First-principles data

Task: estimate the r2SCAN+rVV10 result for H2O/Ru(0001), clean surface (molecular adsorbate, areal density 0.99 nm⁻²).
Answer: surface distortion energy 0.03 eV, ΔE_def of the adsorbate 0.01 eV, adsorbate-surface interaction energy E_int at the adsorbed geometry -0.78 eV, dispersion component of the adsorption energy from the nonlocal correlation functional -0.16 eV, zero-point energy change upon adsorption (ΔZPE) 0.07 eV and highest harmonic wavenumber of the adsorbate 3750 cm⁻¹

Task: estimate the optB88-vdW//rev-vdW-DF2 result for the reaction H2O* + O* → 2 OH* on Mo(111) (remark: the same calculation in rev-vdW-DF2 missed its lab check; a lower minimum lies just before the saddle; the top lies below the separated reactants or products).
Answer: transition-state energy relative to the separately adsorbed reactants -0.27 eV